Q: What does r2SCAN meta-GGA give for RhAuBi4 [Cm]?
A: The calculated density is 11.98 g cm⁻³, the cohesive energy per atom is 3.06 eV atom⁻¹ and the total DOS at the Fermi energy is 0.38 per eV per atom.

Q: What does r2SCAN meta-GGA give for Rb2AgHgF6 [I4/mmm]?
A: The calculated density is 5.47 g cm⁻³, the E_hull (compound itself excluded from the hull) is 16 meV per atom and the cohesive energy per atom is 3.12 eV atom⁻¹.

Q: What does DFT (PBE) give for Li2Ta2Ir3Al [R3m]?
A: The enthalpy of formation is -0.6 eV atom⁻¹.

Task: estimate the r2SCAN meta-GGA result for NaMnF4 [P2/c] (remark: the magnetic order is undecided).
Answer: maximum atomic magnetic moment μ_max 3.20 Bohr magnetons, saturation magnetization 0.61 T and energetic preference for ferromagnetism over the lowest-lying alternative ordering -0.2 meV per magnetic atom
When NaMnF4 (P21/c) is measured, the ordered moment is 3.52 μB (for Mn, neutron diffraction).

Task: estimate the r2SCAN+U result for Ni7O8 [P2/m].
Answer: atomic volume 10 Å^3/atom

Task: estimate the r2SCAN meta-GGA result for Mg3OsH6 [Amm2].
Answer: net magnetic moment μ 0.0 μ_B/atom

Task: estimate the r2SCAN+rVV10 result for Cs2ZnRu(CN)6 [Fm-3m].
Answer: net magnetic moment μ 0.0 μ_B/atom

Q: What does G0W0 from r2SCAN, before the exciton give for Ba3Si2B6O16 [P-1]?
A: The one-shot GW bandgap before subtracting the exciton binding energy is 8.67 eV.

Q: What does r2SCAN+rVV10 give for Ni3Cr2S6 [P-31m]?
A: The net magnetic moment μ is 0.0 μ_B/atom.

Q: What does r2SCAN+U give for Li2MgTiO4 [Imm2]?
A: The net magnetic moment μ is 0.0 μ_B/atom.

Q: What does HSE06 hybrid DFT give for LaScOSe2 [P21/m]?
A: The computed minimum direct energy gap is 2.29 eV.

Q: What does HSE06 hybrid DFT give for ZnPtO3 [R-3]?
A: The computed minimum direct energy gap is 3.46 eV and the computed band gap with SOC is 3.32 eV.